Calculations on a Mg atom occupying a Sc lattice site (Mg(Sc)) (site 2 of 4) in Sc4InAl3N8 (#160) (Mg doping level: 8.33%) with DFT-r2SCAN yield a cell length a of 3.076 Å, a lattice parameter c of 60.49 Å, a mean distance between the dopant and its 6 nearest neighbours of 2.240 Å and a volume change per atom of -0.349 %.
With DFT-r2SCAN, we obtain for HgZn3Te4 (P1) a cell length a of 4.393 Å, a lattice constant b of 7.623 Å and a lattice parameter c of 7.635 Å.
Calculations on an Au atom occupying a Se lattice site (Au(Se)) (site 2 of 2) in SeO2 (#26) (1-in-8 replacement) with HSE06+D3 yield a cell length a of 5.076 Å, a lattice constant b of 4.730 Å, a lattice parameter c of 7.474 Å, a mean distance between the dopant and its 3 nearest neighbours of 1.973 Å and a volume change per atom of -0.149 %.
Calculations on a B atom occupying a S lattice site (B(S)) in rock-salt ScS (B doping level: 3.7%) with DFT-r2SCAN yield a cell length a of 5.204 Å, a mean distance between the dopant and its 6 nearest neighbours of 2.384 Å and a volume change per atom of -0.269 %.